| Crystal | Space group | System | Functional | Remark | Formation energy [eV] |
|---|---|---|---|---|---|
| Al3Ru6TaTi2 | No. 164 | neutral V_Ru center (next to 4 Al and 4 Ti), 36-atom host supercell, chemical potentials taken from the elemental phases | r²SCAN | - | 2.57 |
| TiNb2Hf2C5 | No. 160 | neutral V_Hf center (site 1 of 2), 40-atom host supercell, chemical potentials taken from the elemental phases | r²SCAN+SOC | doubtful: it includes the strain energy of another functional's geometry | 7.52 |
| ScPtAu | I4mm | neutral Au-on-Sc antisite, 27-atom cell, from the pure elements | r²SCAN | - | 2.98 |
| Al2Ga4N3P3 | No. 3 | neutral V_P center (next to 2 Al and 2 Ga), 24-atom host supercell, chemical potentials taken from the elemental phases | SOGGA | - | 1.16 |